SrAs2Se3S (space group P1) was studied in PET-OMAD-S (machine-learned potential), where its highest zone-centre vibration of the computed cell equals 360.1 cm⁻¹ and its energy of mixing from SrAs2S4 and SrAs2Se4 in the P1 structure equals -11.07 meV/atom.
Within WC, TiHf₄Sc (space group Amm2) (under biaxial strain of +1.2% in the (100) plane) is found to have a density of states within about 0.2 eV of the Fermi level of 0.775 states/eV per atom.
Within r²SCAN, ReV (space group Pm-3m) is found to have a density of states within about 0.2 eV of the Fermi level of 0.428 states/eV per atom, a mean Fermi velocity of 5.268 10⁵ m/s, a Drude plasma energy (mean over directions) of 5.436 eV and a resistivity times mean free path, ρλ (mean over directions) of 10.40 10⁻¹⁶ Ω m².
Within LDA, SnHf₂S₃Se₃ (space group R3) (remark: without LO-TO splitting) is found to have a highest zone-center phonon frequency of 317 cm⁻¹.
Within HSE, CuZr₂Hf (space group P4/mmm) (in the HfZr₂Ag lattice) is found to have a calculated band gap of 0.00 eV.
Cs2KMoBr6 (space group Fm-3m) (on the lattice of Cs2KMoCl6) was studied in r²SCAN (remark: without LO-TO splitting), where its highest zone-center phonon frequency equals 270 cm⁻¹.
Within DSH, Al₂PBi (space group I-42d) (-3% uniaxial strain parallel to [001]) is found to have a calculated smallest direct gap of 1.225 eV.
Ir₂VTaO₈ (space group Immm) (under biaxial strain of -1% in the (001) plane) was studied in PBEsol+SOC, where its net magnetic moment equals 0.08 μB per atom.
Within GGA-PBEsol, Y₄C₃ (space group I-43d) is found to have a volume of 16.8 Å³ per atom.
Within DD-r²SCANH, SrBi2Al2O7 (space group R32) is found to have a calculated band gap of 5.87 eV.
Within optPBE-vdW, zincblende mercury sulfide (under biaxial strain of +3% in the (001) plane) is found to have a lowest optical phonon at the zone centre (negative if imaginary) of 131.5 cm⁻¹.
Within HSE, CdHg2Se2Te (space group Imm2) (on the lattice of MgHg2Se2Te) is found to have a calculated smallest direct gap of 0.321 eV.